Q: What does PBEsol give for Pbcn HfO2 (+3% biaxial strain relative to the polar phase's (111) plane, lowest-energy orientation for this phase) (remark: not checked against measurements)?
A: The shortest edge length of the pseudo-cubic unit cell is 5.003 Å, the intermediate edge length of the pseudocubic cell is 5.201 Å and the largest pseudocubic lattice parameter is 5.572 Å.

Q: What does PBEsol give for tetragonal ZrO2:Ca,Nb (P42/nmc, 3.12% Ca and 6.25% Nb relative to all cations) (zero stress, one Zr29Nb2CaO64 special quasirandom structure (SQS)) (remark: not checked against measurements)?
A: The shortest edge length of the pseudo-cubic unit cell is 5.076 Å, the intermediate edge length of the pseudocubic cell is 5.076 Å and the largest pseudocubic lattice parameter is 5.172 Å.

Q: What does r2SCAN give for monoclinic (P21/c) Hf0.5Zr0.5O2 with Al on 12.5% of the cation sites and Ta on 12.5% of the cation sites (stress-free, one quasi-random Hf12Zr12Al4Ta4O64 cell) (remark: not checked against measurements)?
A: The shortest edge length of the pseudo-cubic unit cell is 5.070 Å, the intermediate edge length of the pseudocubic cell is 5.086 Å and the largest pseudocubic lattice parameter is 5.310 Å.

Q: What does LDA give for tetragonal (P42/nmc) Hf0.5Zr0.5O2 with Ba on 3.12% of the cation sites and compensating vacancies on 1.56% of the O sites (stress-free, one quasi-random Zr16Hf15BaO63 cell) (remark: not checked against measurements; the tetragonal cell is distorted, and is tetragonal only on average)?
A: The shortest edge length of the pseudo-cubic unit cell is 5.061 Å, the intermediate edge length of the pseudocubic cell is 5.063 Å and the largest pseudocubic lattice parameter is 5.090 Å.

Q: What does LDA give for monoclinic (P21/c) ZrO2 with Mg on 3.12% of the cation sites and compensating vacancies on 1.56% of the O sites (clamped to the polar phase's (111) plane at +1% biaxial strain, in its own lowest orientation, one quasi-random Zr31MgO63 cell) (remark: not checked against measurements; the monoclinic phase is strongly distorted)?
A: The shortest edge length of the pseudo-cubic unit cell is 4.907 Å, the intermediate edge length of the pseudocubic cell is 5.051 Å and the largest pseudocubic lattice parameter is 5.259 Å.

Q: What does r2SCAN+rVV10 give for Ba-doped antipolar orthorhombic Pbca HfO2 with 3.12% Ba on the cation sites and 1.56% charge-compensating O vacancies on the O sites (epitaxial constraint: polar phase (001), biaxial strain 0%, orientation of lowest energy for this phase, 1 SQS, Hf31BaO63) (remark: not checked against measurements)?
A: The shortest edge length of the pseudo-cubic unit cell is 5.019 Å, the intermediate edge length of the pseudocubic cell is 5.070 Å and the largest pseudocubic lattice parameter is 5.253 Å.

Task: estimate the LDA result for Ba-doped antipolar orthorhombic Pbca ZrO2 with 3.12% Ba on the cation sites and 1.56% charge-compensating O vacancies on the O sites (epitaxial constraint: polar phase (111), biaxial strain 0%, orientation of lowest energy for this phase, 1 SQS, Zr31BaO63) (remark: not checked against measurements).
Answer: shortest edge length of the pseudo-cubic unit cell 5.003 Å, intermediate edge length of the pseudocubic cell 5.065 Å and largest pseudocubic lattice parameter 5.232 Å

Q: What does PBEsol give for t-phase (P42/nmc) ZrO2 with La and Ge dopants on 12.5% and 6.25% of the cation sites and compensating vacancies on 3.12% of the O sublattice (zero stress, one Zr26La4Ge2O62 special quasirandom structure (SQS)) (remark: not checked against measurements; the tetragonal cell is distorted, and is tetragonal only on average)?
A: The shortest edge length of the pseudo-cubic unit cell is 5.130 Å, the intermediate edge length of the pseudocubic cell is 5.174 Å and the largest pseudocubic lattice parameter is 5.180 Å.

Q: What does LDA give for antipolar orthorhombic (Pbca) HfO2 doped with 25 cat.% Sn (zero stress, one Hf24Sn8O64 special quasirandom structure (SQS)) (remark: not checked against measurements)?
A: The shortest edge length of the pseudo-cubic unit cell is 4.955 Å, the intermediate edge length of the pseudocubic cell is 5.009 Å and the largest pseudocubic lattice parameter is 5.172 Å.

Q: What does LDA give for tetragonal Hf0.5Zr0.5O2 (P42/nmc) with cation sites 12.5% occupied by V and 3.12% vacant as charge compensation (zero stress, one Zr14Hf13V4O64 special quasirandom structure (SQS)) (remark: not checked against measurements; the tetragonal cell is distorted, and is tetragonal only on average)?
A: The shortest edge length of the pseudo-cubic unit cell is 5.004 Å, the intermediate edge length of the pseudocubic cell is 5.006 Å and the largest pseudocubic lattice parameter is 5.175 Å.

Task: estimate the LDA result for non-polar orthorhombic (Pbcn) HfO2 with Ce on 6.25% of the cation sites (clamped to the polar phase's (111) plane at +3% biaxial strain, in its own lowest orientation, one quasi-random Hf30Ce2O64 cell) (remark: not checked against measurements).
Answer: shortest edge length of the pseudo-cubic unit cell 5.005 Å, intermediate edge length of the pseudocubic cell 5.180 Å and largest pseudocubic lattice parameter 5.497 Å

Q: What does r2SCAN give for monoclinic Hf0.5Zr0.5O2, space group P21/c, with In on 3.12% and Ta on 3.12% of cation sites (zero stress, one Hf15Zr15InTaO64 special quasirandom structure (SQS)) (remark: not checked against measurements)?
A: The shortest edge length of the pseudo-cubic unit cell is 5.131 Å, the intermediate edge length of the pseudocubic cell is 5.200 Å and the largest pseudocubic lattice parameter is 5.310 Å.